First-principles data

Formula	Case	Theory	Remark	Shortest pseudocubic lattice parameter [Å]	b_pc (a_pc ≤ b_pc ≤ c_pc) [Å]	Longest pseudocubic axis [Å]
(Si, Sn)-codoped t-HfO₂ (P42/nmc) with dopants on 6.25% and 6.25% of cation sites, respectively	stress-free, Hf₂₈Si₂Sn₂O₆₄ SQS supercell, one configuration	r2SCAN+rVV10	not checked against measurements; the tetragonal cell is distorted, and is tetragonal only on average	5.028	5.032	5.231
polar orthorhombic (Pca21) Hf₀.₅Zr₀.₅O₂ with Ba on 6.25% of the cation sites and compensating vacancies on 3.12% of the O sites	epitaxially strained to the (001) plane of the polar phase at 0% biaxial strain, in its own lowest-energy orientation, single Hf₁₅Zr₁₅Ba₂O₆₂ SQS	DFT (PBEsol)	not checked against measurements	5.033	5.115	5.286
Al/Gd co-doped Hf₀.₅Zr₀.₅O₂ (3.12/3.12 cat.%, antipolar o-phase, Pbca) with 1.56% of its O sites vacant for charge balance	stress-free, Hf₁₅Zr₁₅AlGdO₆₃ SQS supercell, one configuration	r2SCAN meta-GGA	not checked against measurements	5.034	5.091	5.244
(Sr, Ta)-codoped t-Hf₀.₅Zr₀.₅O₂ (P42/nmc) with dopants on 6.25% and 12.5% of cation sites, respectively	stress-free, Hf₁₃Zr₁₃Ta₄Sr₂O₆₄ SQS supercell, one configuration	r2SCAN meta-GGA	not checked against measurements; the tetragonal cell is distorted, and is tetragonal only on average	5.117	5.133	5.170
HfO₂ (tetragonal, P42/nmc) with [La] = 12.5% of cation sites, compensating [V_O] = 3.12% of O sites and the dopants filling consecutive cation planes normal to the FE-phase b axis one by one	unstrained Hf₂₈La₄O₆₂ supercell	r2SCAN meta-GGA	not checked against measurements; the tetragonal cell is distorted, and is tetragonal only on average	5.143	5.167	5.181
Er-doped antipolar orthorhombic Pbca Hf₀.₅Zr₀.₅O₂ with 6.25% Er on the cation sites and 1.56% charge-compensating O vacancies on the O sites	epitaxially strained to the (001) plane of the polar phase at 0% biaxial strain, in its own lowest-energy orientation, single Hf₁₅Zr₁₅Er₂O₆₃ SQS	DFT-LDA	not checked against measurements	5.011	5.031	5.206
antiferroelectric orthorhombic (Pbca) HfO₂ doped with nitrogen at 3.12% of the anion sites and compensated by vacancies at 1.56% of the oxygen sites	constrained to polar-phase (111) (ε_biaxial = +2%), own most stable orientation, Hf₃₂O₆₁N₂ per cell	r2SCAN meta-GGA	not checked against measurements	5.059	5.126	5.269
tetragonal P42/nmc Hf₀.₅Zr₀.₅O₂ co-doped with Al on 3.12% of cation sites and H on 1.56% of anion sites	stress-free, Zr₁₆Hf₁₅AlO₆₃H SQS supercell, one configuration	DFT (PBEsol)	not checked against measurements	5.047	5.047	5.167
polar orthorhombic (Pca21) ZrO₂ with La on 6.25% of the cation sites and compensating vacancies on 1.56% of the O sites	epitaxially strained to the (111) plane of the polar phase at -1% biaxial strain, in its own lowest-energy orientation, single Zr₃₀La₂O₆₃ SQS	r2SCAN meta-GGA	not checked against measurements	5.082	5.136	5.291
Sc,V co-doped antipolar orthorhombic Pbca HfO₂ with 3.12% Sc and 3.12% V on the cation sites	stress-free, Hf₃₀ScVO₆₄ SQS supercell, one configuration	r2SCAN meta-GGA	not checked against measurements	4.994	5.055	5.219
monoclinic (P21/c) HfO2 with Sc on 3.12% of the cation sites and P on 3.12% of the cation sites	stress-free, one quasi-random Hf30ScPO64 cell	HSE06 hybrid DFT	not checked against measurements	5.132	5.160	5.339
Ho-doped antipolar orthorhombic Pbca HfO₂ with 18.8% Ho on the cation sites and 4.69% charge-compensating O vacancies on the O sites	stress-free, Hf₂₆Ho₆O₆₁ SQS supercell, one configuration	DFT-LDA	not checked against measurements; a more distorted form of the stress-free antipolar phase is lower	5.024	5.071	5.193
antipolar Pbca phase of HfO₂ with uncompensated oxygen vacancies at 3.12% of the oxygen sites	constrained to polar-phase (111) (ε_biaxial = 0%), own most stable orientation, Hf₃₂O₆₂ per cell	DFT-LDA	not checked against measurements	4.957	4.979	5.180
tetragonal (P42/nmc) ZrO2 with Mg on 6.25% of the cation sites and W on 6.25% of the cation sites	stress-free, one quasi-random Zr28Mg2W2O64 cell	DFT-LDA	not checked against measurements; the tetragonal cell is distorted, and is tetragonal only on average	5.024	5.033	5.160
non-polar orthorhombic (Pbcn) HfO2 with Ti on 6.25% of the cation sites	clamped to the polar phase's (001) plane at +2% biaxial strain, in its own lowest orientation, one quasi-random Hf30Ti2O64 cell	r2SCAN meta-GGA	not checked against measurements	5.111	5.347	5.523
monoclinic (P21/c) Hf0.5Zr0.5O2 with Mg on 6.25% of the cation sites and W on 6.25% of the cation sites	stress-free, one quasi-random Hf14Zr14Mg2W2O64 cell	r2SCAN+rVV10	not checked against measurements	5.095	5.180	5.262